DFT results

DFT-HSE06 run on Li6Nb2O7 [P-1] finished: calculated min. direct gap = 1.45 eV, calculated band gap with SOC = 1.29 eV
DFT-HSE06 run on zinc aluminum telluride (ZnAl2Te4) [I-4] finished: calculated min. direct gap = 2.52 eV, calculated band gap with SOC = 2.23 eV
DFT-HSE06 run on MgPtO3 [R-3] finished: calculated min. direct gap = 3.95 eV
DFT-HSE06 run on AgBSe2 [I-42d] finished: calculated min. direct gap = 2.65 eV, calculated band gap with SOC = 2.60 eV, ρ_calc = 6.02 g/cm3, energy above the convex hull of competing phases = 49 meV/atom